1. ZrCu₆Al (P4/mmm): DFT (PBEsol) incompressibility 145 GPa